Simulation summary

Crystal, Space group, Theory, Result
Ca2Ni3Al9, C2/c, r2SCAN meta-GGA, "electrons per atom (filled shells, Ni 3d) 8.9; band centre from the Fermi level (filled shells, Ni 3d) -2.38 eV; electrons per atom (filled shells, Al 3p) 2.4; band centre from the Fermi level (filled shells, Al 3p) -3.45 eV"
AlInF4, P4/mmm, r2SCAN meta-GGA, "electrons per atom (filled shells, F 2p) 5.7; band centre from the valence band top (filled shells, F 2p) -4.18 eV"
Cu3Zr3O, Fd-3m, r2SCAN meta-GGA, "electrons per atom (filled shells, Zr 4d) 3.0; band centre from the Fermi level (filled shells, Zr 4d) -2.24 eV; electrons per atom (filled shells, Cu 3d) 9.7; band centre from the Fermi level (filled shells, Cu 3d) -3.21 eV; electrons per atom (filled shells, O 2p) 4.8; band centre from the Fermi level (filled shells, O 2p) -7.50 eV"
Ni2Tl2NaF7, I4/mmm, r²SCAN+U, "electrons per atom (filled shells, F 2p) 5.7; band centre from the valence band top (filled shells, F 2p) -3.10 eV"
MgPt4Al3, Pmma, r2SCAN meta-GGA, "electrons per atom (filled shells, Pt 5d) 9.1; band centre from the Fermi level (filled shells, Pt 5d) -4.30 eV; electrons per atom (filled shells, Al 3p) 2.3; band centre from the Fermi level (filled shells, Al 3p) -5.00 eV"
BaRhPtIn2, P4/nmm, r2SCAN meta-GGA, "electrons per atom (filled shells, Ba 5p) 5.9; band centre from the Fermi level (filled shells, Ba 5p) -13.40 eV; electrons per atom (filled shells, Rh 4d) 8.6; band centre from the Fermi level (filled shells, Rh 4d) -1.81 eV; electrons per atom (filled shells, Pt 5d) 9.2; band centre from the Fermi level (filled shells, Pt 5d) -3.00 eV"
PdY6Ge2, P-62m, r2SCAN meta-GGA, "electrons per atom (filled shells, Y 4d) 2.0; band centre from the Fermi level (filled shells, Y 4d) -1.50 eV; electrons per atom (filled shells, Pd 4d) 9.2; band centre from the Fermi level (filled shells, Pd 4d) -3.46 eV; electrons per atom (filled shells, Ge 4s) 1.4; band centre from the Fermi level (filled shells, Ge 4s) -8.15 eV"
KCeCu2P2, P-3m1, r2SCAN meta-GGA, "electrons per atom (filled shells, K 3p) 6.0; band centre from the Fermi level (filled shells, K 3p) -14.95 eV; electrons per atom (filled shells, Ce 5d) 2.2; electrons per atom (filled shells, Ce 4f) 1.1; band centre from the Fermi level (filled shells, Ce 4f) -0.40 eV; electrons per atom (filled shells, Cu 3d) 9.7"
Al6AuNiY2, P4mm, r2SCAN meta-GGA, "electrons per atom (filled shells, Al 3p) 2.3; band centre from the Fermi level (filled shells, Al 3p) -3.23 eV"
CaCuSi3, I4mm, r2SCAN meta-GGA, "electrons per atom (filled shells, Cu 3d) 9.7; band centre from the Fermi level (filled shells, Cu 3d) -4.39 eV; electrons per atom (filled shells, Si 3p) 3.1; band centre from the Fermi level (filled shells, Si 3p) -4.22 eV"
AcTl2LiCl6, P21/c, r²SCAN+rVV10, "electrons per atom (filled shells, Cl 3p) 5.5; band centre from the valence band top (filled shells, Cl 3p) -1.57 eV"
Ir5Sc2GeB2, P4/mbm, r2SCAN meta-GGA, "electrons per atom (filled shells, Ge 4p) 2.9; band centre from the Fermi level (filled shells, Ge 4p) -5.10 eV; electrons per atom (filled shells, B 2p) 2.6; band centre from the Fermi level (filled shells, B 2p) -5.46 eV"
MnGaSe3, C2/m, r²SCAN+rVV10, "electrons per atom (filled shells, Mn 3d) 5.3; band centre from the valence band top (filled shells, Mn 3d) -3.55 eV; electrons per atom (filled shells, Ga 4s) 1.0; band centre from the valence band top (filled shells, Ga 4s) -7.48 eV; electrons per atom (filled shells, Ga 4p) 1.8; electrons per atom (filled shells, Se 4p) 4.6"
C10H13BrO4S, P-1, r²SCAN+rVV10, "electrons per atom (filled shells, S 3p) 1.7; band centre from the valence band top (filled shells, S 3p) -6.45 eV; electrons per atom (filled shells, Br 4p) 5.1; band centre from the valence band top (filled shells, Br 4p) -1.50 eV"
LaScCu2, R-3m, r2SCAN meta-GGA, "electrons per atom (filled shells, Cu 3d) 9.7; band centre from the Fermi level (filled shells, Cu 3d) -3.39 eV"
Na4Sb3AsSe8, R-3m, r²SCAN+rVV10, "electrons per atom (filled shells, Se 4p) 4.7; band centre from the valence band top (filled shells, Se 4p) -2.46 eV"
Pt6Pd2LaCaB2, P6/mmm, r2SCAN meta-GGA, "electrons per atom (filled shells, La 5d) 1.9; band centre from the Fermi level (filled shells, La 5d) -2.83 eV; electrons per atom (filled shells, La 4f) 0.2; band centre from the Fermi level (filled shells, La 4f) -2.00 eV; electrons per atom (filled shells, Pd 4d) 9.3; band centre from the Fermi level (filled shells, Pd 4d) -2.53 eV"
PdSmSi, Pnma, r2SCAN meta-GGA, "electrons per atom (filled shells, Sm 5d) 2.1; band centre from the Fermi level (filled shells, Sm 5d) -2.47 eV; electrons per atom (filled shells, Pd 4d) 9.2; band centre from the Fermi level (filled shells, Pd 4d) -3.53 eV; electrons per atom (filled shells, Si 3p) 3.0; band centre from the Fermi level (filled shells, Si 3p) -2.53 eV"
Na6HfO5, I4mm, r2SCAN meta-GGA, "electrons per atom (filled shells, Hf 5d) 1.9; band centre from the valence band top (filled shells, Hf 5d) -2.43 eV; electrons per atom (filled shells, O 2p) 5.2; band centre from the valence band top (filled shells, O 2p) -1.48 eV"
NpPb2TlO8, Cmmm, r2SCAN meta-GGA, "electrons per atom (filled shells, O 2p) 4.7; band centre from the Fermi level (filled shells, O 2p) -3.45 eV"
MgIn3Ga, P-1, r2SCAN meta-GGA, "electrons per atom (filled shells, Ga 4p) 2.3; band centre from the Fermi level (filled shells, Ga 4p) -3.23 eV"
BeTlF3, Pnma, r2SCAN meta-GGA, "electrons per atom (filled shells, Tl 6s) 1.8; band centre from the valence band top (filled shells, Tl 6s) -1.46 eV; electrons per atom (filled shells, Tl 6p) 0.4; band centre from the valence band top (filled shells, Tl 6p) -2.68 eV; electrons per atom (filled shells, F 2p) 5.6; band centre from the valence band top (filled shells, F 2p) -2.99 eV"
Sn3GaCa3, C2/m, r2SCAN meta-GGA, "electrons per atom (filled shells, Sn 5p) 3.4; band centre from the Fermi level (filled shells, Sn 5p) -2.42 eV"
Cu9Ni2La3, Immm, r2SCAN meta-GGA, "electrons per atom (filled shells, La 5d) 2.6; band centre from the Fermi level (filled shells, La 5d) -2.64 eV; electrons per atom (filled shells, La 4f) 0.2; band centre from the Fermi level (filled shells, La 4f) -2.10 eV; electrons per atom (filled shells, Ni 3d) 8.9; band centre from the Fermi level (filled shells, Ni 3d) -1.51 eV"